Relaxed structures from a DFT study of these cases:
- B on Si's site with added H near the interface of Si3N4 on Si(001)
- B on Si's site near the interface of Si3N4 on Si(001)

They can include metastable forms and reference structures, such as a clean host or a free molecule. Learned potentials proposed many of the starting structures, and made any amorphous part.

A periodic cell (BH19N72Si162, charge -2), relaxed in HSE06:
254
Lattice="11.5491 0 0 0 11.5491 0 0.5542 0.4135 28.1478" pbc="T T T"
N 6.871 3.535 0.027
Si 6.564 8.946 0.032
N 11.41 5.015 0.107
N 6.551 10.631 0.12
H 0.096 5.985 0.274
N 4.047 3.943 0.458
N 4.155 0.217 0.573
Si 9.709 0.451 0.803
Si 9.928 4.55 0.985
Si 9.724 8.47 0.957
Si 2.494 3.465 1.141
Si 5.645 3.797 1.207
Si 2.548 11.517 1.238
Si 2.827 7.722 1.338
Si 5.642 11.404 1.412
Si 5.218 7.828 1.549
Si 9.967 2.359 2.215
Si 2.136 5.655 2.336
Si 9.779 6.387 2.369
Si 5.889 5.799 2.501
Si 9.638 10.193 2.483
Si 5.99 1.909 2.565
Si 2.172 9.632 2.583
Si 2.276 1.804 2.695
Si 5.721 9.667 2.933
Si 8.033 2.146 3.711
Si 0.196 6.037 3.687
Si 0.208 2.135 3.773
Si 7.877 6.032 3.756
Si 0.103 9.861 3.773
Si 3.973 5.755 3.881
Si 7.834 9.825 3.957
Si 4.151 1.915 4.051
Si 3.847 9.717 4.229
Si 0.192 4.091 5.093
Si 7.927 4.061 5.099
Si 0.173 7.889 5.139
Si 0.171 0.215 5.181
Si 7.895 0.259 5.212
Si 7.857 7.849 5.237
Si 4.05 3.91 5.295
Si 3.953 7.673 5.319
Si 4.009 0.11 5.493
Si 9.832 4.035 6.483
Si 9.814 7.788 6.547
Si 9.813 0.176 6.577
Si 2.065 4.004 6.555
Si 6.024 4.004 6.552
Si 2.022 7.806 6.615
Si 5.938 7.798 6.599
Si 2.012 0.184 6.681
Si 6.02 0.166 6.678
Si 9.813 2.155 7.897
Si 9.81 9.736 7.867
Si 2.04 2.131 7.985
Si 5.981 2.124 7.978
Si 2.054 5.889 7.968
Si 5.973 5.888 7.966
Si 9.817 5.87 7.957
Si 2.063 9.74 7.952
Si 5.982 9.726 7.952
Si 4.011 2.118 9.294
Si 7.92 2.148 9.307
Si 11.678 2.152 9.338
Si 4.012 5.899 9.292
Si 7.884 5.861 9.337
Si 4.021 9.735 9.269
Si 7.927 9.702 9.272
Si 11.68 9.709 9.286
Si 11.721 5.852 9.367
Si 7.942 11.697 10.518
Si 11.662 11.693 10.537
Si 4.017 11.68 10.566
Si 4.003 4.015 10.708
Si 4.017 7.811 10.661
Si 7.914 7.791 10.665
Si 11.697 7.795 10.683
Si 0.225 3.995 10.834
Si 7.826 3.996 10.808
Si 2.027 11.699 11.835
Si 6.022 11.709 11.806
Si 9.798 11.662 11.948
Si 2.077 7.774 12.027
Si 5.973 7.762 11.988
Si 9.799 4.035 12.116
Si 9.797 7.754 12.091
Si 2.203 3.957 12.231
Si 5.829 3.953 12.185
Si 6.003 9.796 13.132
Si 2.05 9.803 13.193
Si 9.807 2.03 13.303
Si 9.792 9.743 13.328
Si 2.336 1.845 13.415
Si 5.695 1.857 13.384
Si 5.826 5.965 13.52
Si 9.806 5.896 13.61
Si 2.213 5.979 13.569
Si 4.046 10.5 14.2
B 4.026 1.034 14.342
Si 7.776 1.98 14.512
Si 11.809 1.981 14.576
Si 7.837 9.742 14.626
Si 11.728 9.768 14.656
Si 7.765 5.85 14.892
Si 11.817 5.914 14.96
Si 4.044 6.403 15.059
H 3.951 3.971 15.8
Si 4.105 8.747 15.771
Si 7.822 11.706 15.929
Si 11.644 11.699 16.002
Si 7.825 3.724 16.063
Si 11.773 3.765 16.094
Si 7.742 7.89 16.112
Si 11.857 7.987 16.211
Si 3.991 0.96 16.365
Si 3.98 3.169 17.052
H 9.62 9.81 17.132
Si 9.685 0.671 17.263
Si 9.799 3.156 17.264
Si 9.737 8.313 17.265
Si 2.383 8.774 17.342
Si 1.961 0.283 17.423
Si 5.849 8.638 17.376
Si 6.009 11.755 17.426
Si 6.234 3.155 17.752
Si 1.756 3.232 17.85
N 6.044 10.179 18.196
N 2.098 10.292 18.273
N 1.44 1.592 18.549
N 2.784 7.501 18.494
N 6.46 1.514 18.551
H 6.307 6.683 18.568
N 5.613 7.422 18.616
N 9.808 4.001 18.881
H 11.601 7.233 18.864
H 6.792 10.129 18.893
N 6.695 4.349 18.989
N 1.318 4.513 18.997
Si 4.179 6.875 19.348
Si 9.901 11.161 19.397
N 4.035 5.142 19.451
Si 1.38 7.389 19.49
N 11.118 9.907 19.452
Si 9.82 8.717 19.588
Si 8.255 4.084 19.711
Si 11.318 4.247 19.786
Si 1.233 10.18 19.784
Si 0.674 1.342 20.109
N 8.727 10.06 20.095
Si 5.387 4.323 20.187
Si 2.483 4.937 20.25
N 10.577 0.828 20.345
Si 6.476 1.702 20.271
H 9.956 1.605 20.54
N 1.642 8.767 20.537
N 5.135 2.719 20.713
N 7.851 2.658 20.69
N 0.441 2.909 20.692
N 1.763 6.383 20.776
H 4.004 10.262 20.89
N 1.55 11.543 20.852
N 9.315 7.782 20.997
N 8.411 5.083 21.121
H 6.128 8.689 21.062
N 4.175 7.214 21.156
N 10.965 5.092 21.294
Si 2.595 7.759 21.498
N 6.016 0.588 21.551
H 6.526 5.809 21.594
Si 8.359 9.23 21.583
N 5.788 5.122 21.672
Si 9.616 6.18 21.698
N 3.083 4.41 21.808
N 6.631 9.244 21.751
N 3.997 10.434 21.895
Si 8.307 3.638 22.04
Si 11.246 3.519 22.073
Si 4.892 1.814 22.163
Si 4.288 5.74 22.185
Si 2.647 11.501 22.227
Si 5.711 10.596 22.304
N 3.177 1.601 22.365
N 9.786 2.829 22.44
H 11.599 8.718 22.413
Si 2.509 3.135 22.826
H 11.019 11.599 22.809
N 11.316 7.978 23.043
N 2.421 8.098 23.096
N 0.831 3.071 23.233
N 8.977 9.566 23.224
N 9.293 6.446 23.435
N 5.442 2.042 23.83
N 7.988 3.835 23.752
Si 9.826 8.112 23.816
N 2.103 10.864 23.811
N 10.893 11.553 23.819
N 8.228 0.968 23.885
Si 9.104 2.442 23.941
N 4.228 5.967 23.906
Si 1.119 7.447 23.917
N 6.063 10.832 24.017
N 1.374 5.809 24.103
H 4.427 7.936 24.25
Si 9.233 11.098 24.18
Si 2.671 9.271 24.296
N 3.091 3.543 24.371
Si 6.589 0.892 24.452
H 0.616 5.296 24.54
Si 8.405 5.353 24.497
Si 2.843 5.216 24.741
N 4.3 8.842 24.691
Si 11.993 2.761 24.848
Si 0.804 11.559 24.772
N 7.048 6.311 24.904
Si 5.496 5.654 25.012
N 10.287 2.53 25.101
Si 4.468 2.804 25.07
N 1.409 8.457 25.307
Si 5.561 9.779 25.291
N 1.3 1.5 25.539
N 10.106 8.42 25.543
N 5.235 4.155 25.786
N 11.959 4.103 25.909
N 8.807 10.843 25.856
N 9.137 4.917 26.029
N 11.893 10.732 26.143
N 6.577 1.012 26.198
Si 11.667 9.056 26.244
N 3.932 1.736 26.318
Si 10.322 3.748 26.267
N 6.987 8.844 26.287
Si 8.825 9.233 26.349
N 2.821 5.347 26.487
Si 6.769 7.08 26.453
N 4.755 10.58 26.529
N 5.192 6.529 26.567
Si 2.314 1.722 26.943
Si 5.041 0.634 27.004
H 4.038 10.042 26.992
Si 8 11.936 27.036
Si 4.445 5.071 27.067
Si 1.431 4.58 27.164
H 10.267 3.263 27.648
Si 8.589 5.095 27.691
N 7.785 6.589 27.705
Si 11.997 11.082 27.822
N 9.032 1.321 27.908
N 2.073 3.186 27.936
N 11.605 9.258 28.012
N 2.036 11.889 27.997
H 7.769 2.984 28.121
H 8.382 7.321 28.077
H 3.001 8.322 28.057
N 8.847 8.999 28.055

A periodic cell (BH19N72Si162, charge -2), relaxed in HSE06:
254
Lattice="11.5491 0 0 0 11.5491 0 0.5542 0.4135 28.1478" pbc="T T T"
N 6.87 3.535 0.035
Si 6.557 8.941 0.024
N 11.413 5.008 0.103
N 6.548 10.628 0.116
H 0.106 5.977 0.267
N 4.045 3.946 0.462
N 4.156 0.218 0.569
Si 9.708 0.45 0.8
Si 9.925 4.553 0.978
Si 9.717 8.471 0.958
Si 2.491 3.467 1.141
Si 5.645 3.806 1.213
Si 2.548 11.523 1.236
Si 2.827 7.73 1.357
Si 5.644 11.409 1.407
Si 5.221 7.836 1.56
Si 9.963 2.366 2.218
Si 2.134 5.666 2.358
Si 9.777 6.39 2.374
Si 5.892 5.81 2.52
Si 9.637 10.201 2.485
Si 5.99 1.919 2.574
Si 2.174 9.649 2.594
Si 2.272 1.813 2.703
Si 5.725 9.682 2.937
Si 8.034 2.167 3.729
Si 0.189 6.062 3.713
Si 0.203 2.157 3.789
Si 7.884 6.056 3.783
Si 0.104 9.887 3.781
Si 3.974 5.78 3.901
Si 7.835 9.853 3.965
Si 4.148 1.939 4.06
Si 3.852 9.746 4.235
Si 0.185 4.114 5.122
Si 7.935 4.084 5.129
Si 0.17 0.236 5.201
Si 7.899 0.28 5.235
Si 0.169 7.931 5.163
Si 4.052 3.934 5.314
Si 3.956 7.709 5.335
Si 7.864 7.891 5.261
Si 4.011 0.136 5.505
Si 9.832 4.067 6.536
Si 9.817 0.199 6.611
Si 2.067 4.039 6.578
Si 6.025 4.039 6.576
Si 5.939 7.847 6.619
Si 2.026 7.856 6.634
Si 9.814 7.866 6.591
Si 2.017 0.218 6.699
Si 6.019 0.201 6.697
Si 9.818 2.163 7.941
Si 2.046 2.165 8.007
Si 5.981 2.158 8.002
Si 2.059 5.939 7.981
Si 5.973 5.938 7.98
Si 9.818 5.945 7.977
Si 2.073 9.785 7.99
Si 5.978 9.772 7.988
Si 9.814 9.798 7.971
Si 4.013 2.168 9.323
Si 7.914 2.166 9.342
Si 4.015 5.962 9.309
Si 4.026 9.798 9.321
Si 11.694 2.164 9.375
Si 7.883 5.943 9.351
Si 11.727 5.927 9.378
Si 7.89 9.779 9.356
Si 11.725 9.775 9.374
Si 4.019 0.199 10.628
Si 7.871 0.215 10.648
Si 11.737 0.201 10.667
Si 4.005 4.082 10.717
Si 4.02 7.866 10.704
Si 7.887 7.851 10.731
Si 7.863 4.057 10.771
Si 11.75 4.052 10.799
Si 11.738 7.84 10.754
Si 2.122 0.27 12.015
Si 5.93 0.302 11.989
Si 9.8 11.699 11.984
Si 5.895 4.051 12.119
Si 9.806 4.075 12.116
Si 2.123 7.845 12.128
Si 9.804 7.799 12.11
Si 5.943 7.872 12.081
Si 2.149 4.04 12.175
Si 9.808 2.07 13.309
Si 2.092 9.878 13.328
Si 5.965 9.904 13.28
Si 9.798 9.774 13.358
Si 2.352 2.101 13.52
Si 5.685 2.135 13.499
Si 5.918 5.97 13.518
Si 2.173 5.946 13.603
Si 9.818 5.937 13.603
Si 7.799 2.045 14.53
Si 11.792 2.031 14.587
Si 4.046 10.096 14.601
Si 7.858 9.765 14.676
Si 11.718 9.796 14.707
B 4.03 2.11 14.755
Si 7.822 5.847 14.914
Si 4.088 5.949 15.044
Si 11.783 5.918 14.986
H 2.349 4.108 15.366
Si 4.128 8.233 15.921
Si 7.838 11.744 15.93
Si 4.01 0.491 16.014
Si 11.645 11.738 16.019
Si 3.702 3.665 16.12
Si 7.829 3.749 16.097
Si 11.732 3.784 16.1
Si 7.768 7.879 16.13
Si 11.846 7.983 16.225
H 9.621 9.813 17.134
Si 9.783 3.174 17.248
Si 9.684 0.703 17.27
Si 9.746 8.319 17.282
Si 5.884 8.537 17.434
Si 2.375 8.678 17.368
Si 5.983 11.729 17.358
Si 2.013 11.798 17.374
Si 6.047 3.208 17.599
Si 1.799 3.246 17.728
N 6.017 10.142 18.134
N 2.141 10.246 18.233
N 6.296 1.514 18.474
N 1.583 1.592 18.504
N 2.773 7.429 18.532
H 6.351 6.644 18.73
N 5.649 7.379 18.72
N 9.8 3.988 18.867
N 6.642 4.325 18.932
N 1.337 4.494 18.949
H 11.587 7.19 18.875
H 6.745 10.122 18.853
N 4.018 5.096 19.439
Si 4.179 6.823 19.384
N 11.149 9.886 19.417
Si 9.937 11.15 19.373
Si 1.362 7.33 19.514
Si 8.214 4.056 19.643
Si 9.843 8.707 19.592
Si 11.328 4.222 19.742
Si 1.266 10.146 19.755
Si 0.761 1.336 20.048
N 8.769 10.059 20.103
Si 6.422 1.682 20.195
Si 5.377 4.289 20.16
Si 2.47 4.89 20.242
N 10.657 0.827 20.272
H 10.039 1.611 20.447
N 1.641 8.729 20.531
N 7.821 2.623 20.617
N 5.108 2.698 20.699
N 0.484 2.896 20.656
N 1.744 6.332 20.802
N 1.598 11.515 20.809
H 3.999 10.209 20.893
N 9.322 7.76 20.983
H 6.151 8.682 21.023
N 8.393 5.049 21.071
N 4.159 7.167 21.173
N 10.953 5.052 21.263
N 6.004 0.568 21.515
Si 2.58 7.715 21.507
H 6.518 5.771 21.584
Si 8.37 9.216 21.573
N 5.781 5.084 21.655
Si 9.599 6.139 21.663
N 6.642 9.232 21.724
N 3.08 4.374 21.805
N 4.002 10.396 21.895
Si 11.246 3.479 22.031
Si 8.3 3.593 21.975
Si 4.893 1.794 22.144
Si 4.284 5.691 22.182
Si 2.658 11.472 22.213
Si 5.716 10.58 22.28
N 3.178 1.57 22.364
N 9.78 2.776 22.379
H 11.6 8.708 22.425
Si 2.504 3.103 22.818
H 11.02 11.582 22.802
N 11.316 7.964 23.048
N 2.414 8.078 23.1
N 0.821 3.044 23.212
N 8.976 9.543 23.219
N 9.283 6.42 23.406
N 7.998 3.811 23.699
N 5.441 2.025 23.816
Si 9.82 8.085 23.806
N 2.098 10.844 23.8
N 10.892 11.533 23.811
N 8.227 0.945 23.869
Si 9.106 2.419 23.894
N 4.221 5.937 23.9
Si 1.113 7.429 23.924
N 6.063 10.815 24
N 1.367 5.789 24.102
H 4.427 7.928 24.236
Si 9.231 11.078 24.171
Si 2.666 9.254 24.293
Si 6.589 0.876 24.437
N 3.078 3.516 24.367
H 0.605 5.273 24.526
Si 8.395 5.326 24.462
Si 2.836 5.192 24.733
N 4.296 8.826 24.691
Si 11.99 2.746 24.831
Si 0.803 11.543 24.763
N 7.042 6.287 24.886
Si 5.49 5.632 25.003
N 10.281 2.522 25.063
Si 4.464 2.784 25.058
N 1.406 8.441 25.312
Si 5.558 9.768 25.277
N 1.293 1.486 25.534
N 10.099 8.4 25.538
N 5.23 4.133 25.781
N 11.95 4.08 25.905
N 8.807 10.829 25.85
N 9.119 4.893 26.004
N 11.893 10.719 26.139
N 6.577 0.998 26.186
Si 10.307 3.727 26.242
Si 11.661 9.043 26.241
N 3.928 1.72 26.311
N 6.983 8.83 26.28
Si 8.822 9.219 26.343
Si 6.767 7.064 26.435
N 2.817 5.328 26.48
N 4.759 10.567 26.524
N 5.191 6.51 26.556
Si 2.311 1.712 26.936
Si 5.042 0.623 26.997
H 4.033 10.032 26.977
Si 8 11.927 27.027
Si 4.442 5.054 27.06
Si 1.425 4.566 27.156
H 10.24 3.25 27.625
Si 8.588 5.085 27.672
N 7.785 6.58 27.688
Si 11.995 11.076 27.816
N 9.029 1.311 27.904
N 2.073 3.178 27.936
N 11.597 9.254 28.011
N 2.034 11.884 27.997
H 7.76 2.981 28.129
H 8.378 7.314 28.062
H 3 8.328 28.076
N 8.841 8.993 28.054

A periodic cell (H18N72Si163), relaxed in r2SCAN:
253
Lattice="11.5491 0 0 0 11.5491 0 0.5542 0.4135 28.1478" pbc="T T T"
N 6.865 3.532 0.019
Si 6.572 8.958 0.045
N 11.401 5.037 0.105
N 6.564 10.644 0.126
H 0.096 6.003 0.285
N 4.042 3.929 0.464
N 4.159 0.224 0.577
Si 9.717 0.461 0.799
Si 9.923 4.555 0.986
Si 9.729 8.472 0.965
Si 2.486 3.455 1.146
Si 5.644 3.785 1.205
Si 2.552 11.51 1.235
Si 2.818 7.706 1.301
Si 5.646 11.406 1.414
Si 5.212 7.82 1.526
Si 9.971 2.358 2.216
Si 2.129 5.644 2.321
Si 9.772 6.386 2.37
Si 5.883 5.791 2.486
Si 9.634 10.195 2.481
Si 5.995 1.9 2.565
Si 2.164 9.611 2.556
Si 2.272 1.788 2.696
Si 5.713 9.653 2.919
Si 8.037 2.124 3.707
Si 0.192 6.017 3.672
Si 7.868 6.012 3.741
Si 0.206 2.108 3.773
Si 0.102 9.84 3.753
Si 3.967 5.734 3.864
Si 7.825 9.804 3.938
Si 4.15 1.891 4.043
Si 3.835 9.69 4.207
Si 7.922 4.039 5.082
Si 0.19 4.068 5.078
Si 0.175 7.869 5.114
Si 0.169 0.179 5.172
Si 7.891 0.226 5.202
Si 7.847 7.829 5.213
Si 4.046 3.887 5.277
Si 3.948 7.649 5.298
Si 4.004 11.626 5.476
Si 2.062 3.975 6.535
Si 6.02 3.975 6.531
Si 9.827 3.997 6.459
Si 9.81 7.757 6.503
Si 9.809 0.117 6.565
Si 2.019 7.779 6.591
Si 5.931 7.771 6.574
Si 2.011 0.145 6.668
Si 6.014 0.127 6.662
Si 5.978 2.09 7.95
Si 9.809 2.103 7.86
Si 9.813 5.846 7.904
Si 2.05 5.862 7.939
Si 5.97 5.861 7.936
Si 2.061 9.699 7.94
Si 5.975 9.686 7.938
Si 9.805 9.667 7.86
Si 2.034 2.097 7.958
Si 4.006 2.079 9.26
Si 7.921 2.089 9.269
Si 11.668 2.093 9.301
Si 7.893 5.834 9.285
Si 11.704 5.822 9.314
Si 4.008 5.868 9.257
Si 7.915 9.629 9.261
Si 11.682 9.637 9.274
Si 4.018 9.687 9.258
Si 4.013 11.644 10.536
Si 7.958 11.633 10.477
Si 11.64 11.628 10.498
Si 3.997 3.981 10.659
Si 7.864 3.966 10.726
Si 7.905 7.716 10.672
Si 11.694 7.72 10.685
Si 4.013 7.756 10.653
Si 11.724 3.963 10.753
Si 6.036 11.615 11.749
Si 2.007 11.607 11.781
Si 9.794 11.626 11.934
Si 2.084 7.689 12.033
Si 5.954 7.672 12.002
Si 2.145 3.935 12.114
Si 5.874 3.933 12.067
Si 9.792 4.018 12.091
Si 9.794 7.73 12.091
Si 6.046 9.716 13.105
Si 5.91 1.87 13.222
Si 2.004 9.724 13.169
Si 2.109 1.859 13.254
Si 9.801 2.012 13.267
Si 9.792 9.723 13.331
Si 5.886 5.819 13.532
Si 2.126 5.84 13.57
Si 9.798 5.878 13.593
Si 4.049 10.092 14.198
Si 4.02 0.962 14.317
Si 7.836 1.979 14.529
Si 11.738 1.984 14.586
Si 7.844 9.723 14.642
Si 11.719 9.755 14.676
Si 7.8 5.834 14.922
Si 11.766 5.902 14.986
Si 4.018 5.957 15.044
Si 4.098 8.44 15.888
Si 7.822 11.701 15.931
Si 11.651 11.704 16.009
Si 7.848 3.731 16.075
Si 11.75 3.773 16.1
Si 7.755 7.883 16.139
Si 11.843 7.984 16.234
Si 3.986 1.24 16.558
Si 3.994 3.607 16.956
H 9.618 9.8 17.111
Si 9.684 0.675 17.285
Si 9.801 3.164 17.296
Si 9.738 8.313 17.301
Si 6.019 0.295 17.437
Si 5.877 8.632 17.421
Si 2.356 8.772 17.381
Si 1.956 0.366 17.452
Si 1.761 3.338 17.842
Si 6.237 3.264 17.752
N 5.975 10.233 18.158
N 2.116 10.341 18.253
N 6.46 1.602 18.543
N 2.784 7.513 18.526
N 1.458 1.684 18.553
H 6.379 6.772 18.747
N 5.638 7.466 18.692
N 9.812 4.035 18.889
H 11.599 7.255 18.91
H 6.627 10.187 18.949
N 6.704 4.418 19.007
N 1.312 4.59 19
Si 4.189 6.911 19.402
N 11.13 9.942 19.45
Si 9.905 11.193 19.427
N 4.037 5.177 19.472
Si 1.376 7.41 19.536
Si 9.825 8.75 19.615
Si 8.261 4.126 19.73
Si 11.321 4.297 19.804
Si 1.246 10.221 19.793
Si 0.691 1.402 20.125
N 8.732 10.098 20.116
Si 5.394 4.364 20.218
N 10.591 0.883 20.334
Si 6.482 1.741 20.283
Si 2.481 4.971 20.285
H 9.963 1.652 20.549
N 1.663 8.81 20.542
N 7.861 2.688 20.69
N 5.14 2.756 20.718
N 0.462 2.966 20.702
N 1.769 6.418 20.821
N 1.562 11.588 20.844
H 4.016 10.323 20.871
N 9.31 7.805 20.999
N 8.417 5.113 21.138
H 6.113 8.678 21.087
N 4.185 7.249 21.188
N 10.971 5.133 21.307
N 6.014 0.605 21.535
Si 2.607 7.807 21.528
H 6.533 5.849 21.641
Si 8.352 9.251 21.604
N 5.792 5.16 21.701
Si 9.62 6.211 21.718
N 3.092 4.434 21.827
N 6.625 9.258 21.751
N 3.994 10.451 21.885
Si 11.254 3.555 22.092
Si 8.314 3.662 22.055
Si 4.896 1.839 22.17
Si 4.293 5.769 22.227
Si 2.654 11.522 22.242
Si 5.708 10.612 22.308
N 3.18 1.624 22.367
N 9.795 2.854 22.443
H 11.601 8.796 22.479
Si 2.515 3.155 22.846
H 11.028 11.609 22.806
N 11.317 8.008 23.049
N 2.422 8.127 23.118
N 0.835 3.083 23.242
N 8.975 9.579 23.235
N 9.303 6.463 23.449
N 5.448 2.065 23.83
N 7.986 3.851 23.761
Si 9.831 8.128 23.84
N 2.112 10.878 23.82
N 10.9 11.559 23.817
N 8.23 0.982 23.874
Si 9.107 2.455 23.946
N 4.225 5.993 23.935
Si 1.118 7.467 23.93
N 6.062 10.854 24.017
N 1.368 5.825 24.101
Si 9.237 11.116 24.185
H 4.441 7.945 24.252
Si 2.682 9.286 24.327
N 3.097 3.568 24.385
Si 6.595 0.913 24.456
H 0.606 5.316 24.541
Si 8.405 5.37 24.511
N 4.315 8.851 24.695
Si 2.833 5.24 24.761
Si 0.805 11.568 24.781
Si 11.991 2.77 24.858
N 7.05 6.335 24.907
Si 5.503 5.671 25.032
N 10.285 2.532 25.109
Si 4.475 2.826 25.081
N 1.419 8.465 25.329
Si 5.571 9.793 25.294
N 1.302 1.51 25.542
N 10.112 8.427 25.56
N 5.249 4.168 25.801
N 11.959 4.116 25.91
N 8.815 10.86 25.86
N 9.137 4.924 26.036
N 6.583 1.032 26.201
N 11.889 10.738 26.15
N 3.933 1.756 26.323
Si 10.324 3.757 26.272
N 6.995 8.86 26.289
Si 11.675 9.06 26.264
Si 8.83 9.248 26.358
N 2.821 5.363 26.503
Si 6.775 7.099 26.465
N 4.755 10.6 26.525
N 5.198 6.544 26.59
Si 2.313 1.732 26.946
Si 8.006 0.405 27.038
Si 5.042 0.653 27.006
H 4.047 10.056 27
Si 4.449 5.083 27.083
Si 1.426 4.595 27.172
H 10.287 3.279 27.652
Si 8.586 5.098 27.699
N 7.793 6.598 27.712
Si 12.004 11.089 27.829
N 9.04 1.344 27.907
N 2.057 3.192 27.942
H 2.989 8.3 28.019
N 11.618 9.258 28.029
N 2.044 11.891 27.992
H 7.771 2.981 28.11
H 8.398 7.323 28.087
N 8.855 9.013 28.065
